Computed values

Formula  Symmetry  Case  experiment  Theory  Remark  Calculated direct band gap [eV]
Cd<sub>2</sub>ZnS<sub>3</sub>  P3m1  -  -  HSE06+D3(BJ)  -  2.261
ScNbCo<sub>2</sub>Sb<sub>2</sub>  R3m  (11-20) facet, film 4.2 angstroms in thickness  -  LDA  doubtful: the gap is so narrow that the bands may be crossed or inverted  0.211
InGaS<sub>2</sub>  P6<sub>3</sub>mc  2D sheet, 2-layer slab  -  LDA  -  1.473
ZnSiN<sub>2</sub>  R3m  -  -  PBE  -  0.583
TiSiC<sub>2</sub>  P3m1  (11-20) facet, film 8.1 angstroms in thickness  -  HSEsol  -  1.877
bismite (Bi<sub>2</sub>O<sub>3</sub>)  -  -  Bi2O3 (β, tetragonal, P-421c): band gap 2.58 eV  PBEsol  -  2.346
ThTe<sub>3</sub>  P2<sub>1</sub>/m  -  -  r2SCAN+rVV10  -  0.814
Ge2STe  Cm  (010) surface, 10.1 Å film  -  revPBE  -  1.062
In<sub>2</sub>GaP<sub>3</sub>  I-4m2  (100) facet, film 6.1 angstroms in thickness  -  PBE  -  0.955
CdHgS<sub>2</sub>  P3m1  (11-20) facet, film 8.4 angstroms in thickness  -  HSE06@PBE  -  2.137
ZrV<sub>2</sub>O<sub>6</sub>H<sub>2</sub>  P-3m1  2D sheet, 2-layer slab  -  PBE+D3(BJ)  -  2.792
BiSbSeTe<sub>2</sub>  R3m  -  -  HSE06@PBE  doubtful: the gap is so narrow that the bands may be crossed or inverted  0.029
Sr2TiSnO6  I4/m  -  -  PBE0  -  5.272
Hf<sub>2</sub>TiS<sub>6</sub>  C2/m  2D sheet, 2-layer slab  -  vdW-DF-cx  -  0.583
CsLuS<sub>2</sub>  R-3m  (11-20) facet, film 8.1 angstroms in thickness  -  PBEsol  -  2.405
Sn<sub>2</sub>SSe<sub>3</sub>  Cm  2D sheet, 2-layer slab  -  PBEsol+D3  -  0.922